(01-12) Nd4Ti3O12 surface in R-3 | DFT-r2SCAN | surface energy 1.28 J/m2